- Na2ZnSnSe4 (I-42m, No. 121), I-42m chemical order, 33% hetero-pairs: DFT (PBEsol) total energy minus that of the I-42m configuration in which 100% of pairs are unlike 47.43 meV/atom